HfCu<sub>4</sub>Au [F-43m, cubic] by MACE-MPA-0 (machine-learned potential) → shear modulus (VRH average) 64.60 GPa, isotropic Young's modulus in the Voigt–Reuss–Hill (VRH) scheme 169.7 GPa, C11 230.3 GPa, C12 112.6 GPa, C44 68.73 GPa, ν (Hill average) 0.314
BaSrY<sub>2</sub>Se<sub>6</sub> [Cm, monoclinic] by MACE-MPA-0+D3(BJ) (machine-learned potential) (remark: doubtful: it relaxed to a cell whose proportions differ from the given one's by over 8%) → shear modulus (VRH average) 16.47 GPa, isotropic Young's modulus in the Voigt–Reuss–Hill (VRH) scheme 42.78 GPa, ν (Hill average) 0.299, v<sub>L</sub> (polycrystal) 3.470 km s⁻¹, aggregate shear-wave velocity V<sub>S</sub> 1.859 km s⁻¹, Debye temperature from elastic constants 197.8 K
Y<sub>3</sub>SeP<sub>2</sub> [Immm, orthorhombic] by PET-OMat-S (machine-learned potential) → shear modulus (VRH average) 54.19 GPa, isotropic Young's modulus in the Voigt–Reuss–Hill (VRH) scheme 133.2 GPa, ν (Hill average) 0.229, v<sub>L</sub> (polycrystal) 5.628 km s⁻¹, aggregate shear-wave velocity V<sub>S</sub> 3.336 km s⁻¹, Debye temperature from elastic constants 385.8 K
Na<sub>2</sub>TlBiI<sub>4</sub>Br<sub>2</sub> [P1, triclinic] by PET-OMat-S (machine-learned potential) → shear modulus (VRH average) 4.05 GPa, isotropic Young's modulus in the Voigt–Reuss–Hill (VRH) scheme 10.91 GPa, highest zone-center phonon frequency of the computed cell 137.8 cm⁻¹, ΔE<sub>mix</sub> vs. R3 Na<sub>2</sub>TlBiI<sub>6</sub> and R3 Na<sub>2</sub>TlBiBr<sub>6</sub> 6.210 meV per atom, ν (Hill average) 0.348, v<sub>L</sub> (polycrystal) 1.956 km s⁻¹
YSbO4 [I41/amd] by DFT-PBEsol → shear modulus (VRH average) 45.76 GPa, isotropic Young's modulus in the Voigt–Reuss–Hill (VRH) scheme 122.8 GPa, C11 215.8 GPa, C12 55.91 GPa, C13 91.13 GPa
LiAgBiAsO<sub>6</sub> [R3, rhombohedral] by SevenNet-0 (machine-learned potential) → shear modulus (VRH average) 12.63 GPa, isotropic Young's modulus in the Voigt–Reuss–Hill (VRH) scheme 34.34 GPa, highest zone-center phonon frequency of the computed cell 589.2 cm⁻¹, ν (Hill average) 0.359
In4Al2AsPSb4 [C2] by SG4 → shear modulus (VRH average) 23.47 GPa, isotropic Young's modulus in the Voigt–Reuss–Hill (VRH) scheme 61.23 GPa, highest zone-center phonon frequency of the computed cell 343.1 cm⁻¹, ν (Hill average) 0.304, Vickers hardness H<sub>V</sub> from an empirical formula 3.545 GPa, v<sub>L</sub> (polycrystal) 4.023 km s⁻¹
TaNb<sub>2</sub>Te<sub>6</sub>H<sub>3</sub> [Cm, monoclinic] by rVV10 → shear modulus (VRH average) 26.44 GPa, isotropic Young's modulus in the Voigt–Reuss–Hill (VRH) scheme 66.08 GPa, ν (Hill average) 0.250
Cs3Ag2Br [P4/mmm] by rev-vdW-DF2 → shear modulus (VRH average) 7.70 GPa, isotropic Young's modulus in the Voigt–Reuss–Hill (VRH) scheme 18.73 GPa, C11 20.19 GPa, C12 6.04 GPa, C13 6.30 GPa
MoCuAl [I4mm, tetragonal] by PET-OMAD-S (machine-learned potential) → shear modulus (VRH average) 54.01 GPa, isotropic Young's modulus in the Voigt–Reuss–Hill (VRH) scheme 146.3 GPa, C11 281.5 GPa, C12 99.76 GPa, C13 140.4 GPa, C33 194.3 GPa
Ca<sub>3</sub>MgC<sub>4</sub>N<sub>8</sub> [R-3m, rhombohedral] by PET-OMAD-S (machine-learned potential) → shear modulus (VRH average) 22.33 GPa, isotropic Young's modulus in the Voigt–Reuss–Hill (VRH) scheme 61.03 GPa, C11 106.1 GPa, C12 37.77 GPa, C13 55.95 GPa, C33 226.2 GPa
TaIrSi [F-43m, cubic] by WC → shear modulus (VRH average) 87.30 GPa, isotropic Young's modulus in the Voigt–Reuss–Hill (VRH) scheme 232.0 GPa, C11 310.6 GPa, C12 184.1 GPa, C44 108.3 GPa
ScAl<sub>2</sub>GaN<sub>4</sub> [Pmm2, orthorhombic] by DFT-PBEsol → shear modulus (VRH average) 78.57 GPa, isotropic Young's modulus in the Voigt–Reuss–Hill (VRH) scheme 205.8 GPa, ν (Hill average) 0.310, v<sub>L</sub> (polycrystal) 8.414 km s⁻¹, aggregate shear-wave velocity V<sub>S</sub> 4.417 km s⁻¹
KRb3Br2Cl2F4 [Amm2] by DFT-PBEsol → shear modulus (VRH average) 8.26 GPa, isotropic Young's modulus in the Voigt–Reuss–Hill (VRH) scheme 21.92 GPa, highest zone-center phonon frequency of the computed cell 359.6 cm⁻¹, ΔE<sub>mix</sub> vs. Amm2 KRb<sub>3</sub>Cl<sub>4</sub>F<sub>4</sub> and Amm2 KRb<sub>3</sub>Br<sub>4</sub>F<sub>4</sub> -4.834 meV per atom, ν (Hill average) 0.327, v<sub>L</sub> (polycrystal) 3.086 km s⁻¹
Mg<sub>3</sub>CdZn<sub>2</sub>O<sub>6</sub> [P3m1, trigonal] by SevenNet-l3i5 (machine-learned potential) → shear modulus (VRH average) 35.69 GPa, isotropic Young's modulus in the Voigt–Reuss–Hill (VRH) scheme 96.94 GPa, C11 166.1 GPa, C12 91.44 GPa, C13 86.37 GPa, C33 163.5 GPa
Pt<sub>7</sub>Ag [Fm-3m, cubic] by N12 → shear modulus (VRH average) 73.08 GPa, isotropic Young's modulus in the Voigt–Reuss–Hill (VRH) scheme 199.1 GPa, C11 312.4 GPa, C12 205.7 GPa, C44 90.18 GPa, ν (Hill average) 0.362
NaMg<sub>2</sub>InSe<sub>2</sub>S<sub>2</sub> [Fmm2, orthorhombic] by vdW-DF3-opt2 → shear modulus (VRH average) 12.18 GPa, isotropic Young's modulus in the Voigt–Reuss–Hill (VRH) scheme 33.33 GPa, highest zone-center phonon frequency of the computed cell 326.5 cm⁻¹, ν (Hill average) 0.368, v<sub>L</sub> (polycrystal) 4.258 km s⁻¹, aggregate shear-wave velocity V<sub>S</sub> 1.946 km s⁻¹
AuMg<sub>5</sub> [P-62m, hexagonal] by PET-OMat-S (machine-learned potential) → shear modulus (VRH average) 25.84 GPa, isotropic Young's modulus in the Voigt–Reuss–Hill (VRH) scheme 65.54 GPa, C11 75.78 GPa, C12 30.74 GPa, C13 29.65 GPa, C33 94.64 GPa
Ba<sub>2</sub>SrPbTeS<sub>3</sub> [Pm, monoclinic] by PET-MAD-S 1.6 (machine-learned potential) → shear modulus (VRH average) 22.47 GPa, isotropic Young's modulus in the Voigt–Reuss–Hill (VRH) scheme 56.76 GPa, highest zone-center phonon frequency of the computed cell 217.2 cm⁻¹, ΔE<sub>mix</sub> vs. P2/m Ba<sub>2</sub>SrPbTe<sub>4</sub> and P2/m Ba<sub>2</sub>SrPbS<sub>4</sub> 29.97 meV per atom, ν (Hill average) 0.263, v<sub>L</sub> (polycrystal) 3.711 km s⁻¹
KNaMg<sub>2</sub>Bi<sub>2</sub> [P4mm, tetragonal] by DFT-PBEsol → shear modulus (VRH average) 11.98 GPa, isotropic Young's modulus in the Voigt–Reuss–Hill (VRH) scheme 30.55 GPa, C11 53.85 GPa, C12 7.10 GPa, C13 13.61 GPa
Mg<sub>3</sub>GeO [Pm-3m, cubic] by DFT-PBEsol → shear modulus (VRH average) 60.31 GPa, isotropic Young's modulus in the Voigt–Reuss–Hill (VRH) scheme 144.8 GPa, C11 160.0 GPa, C12 40.72 GPa, C44 60.76 GPa, ν (Hill average) 0.200
In<sub>4</sub>AlPSb<sub>4</sub> [R3m, rhombohedral] by PET-MAD-S 1.6 (machine-learned potential) → shear modulus (VRH average) 22.83 GPa, isotropic Young's modulus in the Voigt–Reuss–Hill (VRH) scheme 59.03 GPa, C11 81.54 GPa, C12 31.23 GPa, C13 27.77 GPa, C33 91.24 GPa
LuAgZn2 [Fm-3m] by PET-OMat-S (machine-learned potential) → shear modulus (VRH average) 16.31 GPa, isotropic Young's modulus in the Voigt–Reuss–Hill (VRH) scheme 45.73 GPa, ν (Hill average) 0.402, v<sub>L</sub> (polycrystal) 3.219 km s⁻¹, aggregate shear-wave velocity V<sub>S</sub> 1.305 km s⁻¹, Debye temperature from elastic constants 168.1 K
Ba<sub>2</sub>SrY<sub>4</sub>O<sub>9</sub> [R3, rhombohedral] by DFT-PBEsol → shear modulus (VRH average) 47.75 GPa, isotropic Young's modulus in the Voigt–Reuss–Hill (VRH) scheme 125.6 GPa, C11 192.0 GPa, C12 93.87 GPa, C13 60.40 GPa, C33 207.7 GPa
I<sub>8</sub>BrCl<sub>3</sub> [P1, triclinic] by PET-OMAD-S+D3(BJ) (machine-learned potential) → shear modulus (VRH average) 5.74 GPa, isotropic Young's modulus in the Voigt–Reuss–Hill (VRH) scheme 14.86 GPa, highest zone-center phonon frequency of the computed cell 309.8 cm⁻¹, ΔE<sub>mix</sub> vs. P1 I<sub>2</sub>Br and P1 I<sub>2</sub>Cl 3.901 meV per atom, ν (Hill average) 0.294
LaPtGa<sub>3</sub> [I4mm, tetragonal] by PET-OMAD-S (machine-learned potential) → shear modulus (VRH average) 29.63 GPa, isotropic Young's modulus in the Voigt–Reuss–Hill (VRH) scheme 80.16 GPa, C11 119.9 GPa, C12 67.50 GPa, C13 75.57 GPa, C33 145.9 GPa
Sc6Co3NiZn2 [I4mm] by DFT-r2SCAN (remark: doubtful) → shear modulus (VRH average) 54.29 GPa, isotropic Young's modulus in the Voigt–Reuss–Hill (VRH) scheme 136.2 GPa, highest zone-center phonon frequency of the computed cell 276.4 cm⁻¹, ΔE<sub>mix</sub> vs. P4/mmm Sc<sub>3</sub>Co<sub>2</sub>Zn and P4/mmm Sc<sub>3</sub>Ni<sub>2</sub>Zn 0.668 meV per atom, ν (Hill average) 0.254, v<sub>L</sub> (polycrystal) 5.576 km s⁻¹
cubic caesium potassium antimonide by DFT-r2SCAN → shear modulus (VRH average) 9.70 GPa, isotropic Young's modulus in the Voigt–Reuss–Hill (VRH) scheme 23.83 GPa, C11 23.81 GPa, C12 10.06 GPa, C44 12.21 GPa
La<sub>3</sub>Cd<sub>2</sub>Sn<sub>2</sub> [Immm, orthorhombic] by MACE-MPA-0 (machine-learned potential) → shear modulus (VRH average) 20.73 GPa, isotropic Young's modulus in the Voigt–Reuss–Hill (VRH) scheme 54.02 GPa, highest zone-center phonon frequency of the computed cell 166.4 cm⁻¹, ν (Hill average) 0.303, v<sub>L</sub> (polycrystal) 3.309 km s⁻¹, aggregate shear-wave velocity V<sub>S</sub> 1.759 km s⁻¹
CdIn<sub>4</sub>As<sub>4</sub>Se [R3m, rhombohedral] by PET-MAD-S 1.6 (machine-learned potential) → shear modulus (VRH average) 21.66 GPa, isotropic Young's modulus in the Voigt–Reuss–Hill (VRH) scheme 57.27 GPa, C11 88.36 GPa, C12 38.75 GPa, C13 33.46 GPa, C33 94.93 GPa
ZrPtGe [F-43m] by MACE-MPA-0 (machine-learned potential) → shear modulus (VRH average) 55.69 GPa, isotropic Young's modulus in the Voigt–Reuss–Hill (VRH) scheme 150.1 GPa, C11 214.2 GPa, C12 139.3 GPa, C44 72.64 GPa, ν (Hill average) 0.348
ordered Cs<sub>0.4</sub>Li<sub>0.6</sub>I [C2/m, monoclinic] by PET-MAD-S 1.6 (machine-learned potential) → shear modulus (VRH average) 6.30 GPa, isotropic Young's modulus in the Voigt–Reuss–Hill (VRH) scheme 16.14 GPa, ν (Hill average) 0.280, v<sub>L</sub> (polycrystal) 2.291 km s⁻¹, aggregate shear-wave velocity V<sub>S</sub> 1.266 km s⁻¹, Debye temperature from elastic constants 123.9 K